Calculated properties

magnesium thiogallate (1 1 0) (C2/c, No. 15), terminated by S (out of GaS) over Ga (out of GaS), S (out of GaS), Ga (out of GaS) and S, from the bulk band edges | HSE06 | VBM depth below vacuum 6.8 eV
BiMgO(AsO4) (P-1), (010) surface, ending in O over As, from the bulk band edges | HSE06 | VBM depth below vacuum 8.6 eV
zinc silicate (1 1 0) (I-42d, No. 122), terminated by O over O and Zn, from the bulk band edges | r2SCAN | VBM depth below vacuum 8.7 eV
Na2UO2(BO3) (Cmcm, No. 63), (1 1 0) face, terminated by O over U, from the bulk band edges | r²SCAN+U | VBM depth below vacuum 4.5 eV